We ran transition-state theory on r2SCAN+rVV10 on the etch step (*Ge)2GeBr2 + HBr(g) → (*Ge)GeBr3 + *GeH (HBr breaking the Ge-Ge back bond; once the site has reacted with 1 Br2) on Ge(100)-(2×1), with one Br on each dimer atom (1.28 nm² cell) (remark: this method missed its lab check on barriers; includes the strain of a crowded layer; one ligand starts as a bridge to another atom; other bonds change too) and found that its log10 of the rate of crossing the barrier in s⁻¹ (from the gas at 1 Torr, per free site, 25 °C) is -29.4, its log10 of the rate of crossing the barrier in s⁻¹ (from the gas at 1 Torr, per free site, 250 °C) is -15.7, its log10 of the rate of crossing the barrier in s⁻¹ (from the gas at 1 Torr, per free site, 600 °C) is -8.3, its log10 of the rate constant of crossing the barrier in s⁻¹ (from the adsorbed state, 25 °C) is -23.2 and its log10 of the rate constant of crossing the barrier in s⁻¹ (from the adsorbed state, 250 °C) is -8.4.
When tris(acetylacetonato)ruthenium adsorbed on a full inhibitor layer of bis(dimethylamino)dimethylsilane (bound by SiMe2(NMe2)2 + H* → SiC4H12N* + C2H7N; 2.1 per nm²), less one molecule per cell, on amorphous SiO$_2$ surface with an OH density of 4.1 nm⁻² (1.45 nm² surface unit cell, gas-phase pressure of 10 Pa) is calculated with transition-state theory on HSE06-D3(BJ)//r2SCAN+rVV10 (remark: not checked against measurements; one patch of a glass that a learned potential made; the reference layer relaxed to a lower form; the slab has a lower form; with estimated vibrations), the log10 of the equilibrium fractional coverage by the intact molecule, ignoring reactions (250 °C) is -3.5.
When the reaction Ga(C2H5)3(g) → Ga(C2H5)2* + C2H5* (dissociative adsorption) at the two atoms of one dimer (bare Si and bare Si) on Cl/Si(001)-(2×1), Cl-covered everywhere but the reaction site (2.36 nm² surface cell) is calculated with r2SCAN+rVV10 (remark: this method missed its lab check on barriers; no saddle was found), the activation barrier (from the start of the path) is 0.00 eV.
We ran PBE0-D3(BJ) on gaseous NbO(OMe)3 and found that its dipole moment is 0.75 D, its HOMO energy is -8.10 eV, its calculated HOMO-LUMO gap is 7.73 eV, its zero-point energy is 336.6 kJ/mol, its standard entropy at 298 K is 462 J/(mol K) and its harmonic wavenumber of the strongest infrared band is 1155 cm-1.